Within DFT-r2SCAN, Ru$_2$PtPdNi$_4$ in Pmm2 (+1% biaxial strain in the (010) plane) is found to have a V/N of 12.6 Å³ per atom.